Calculated properties

Within r2SCAN meta-GGA, orthorhombic Eu₂Co₂SiN (space group Immm) (remark: the magnetic order is undecided) is found to have a net moment of 1.98 μB/atom.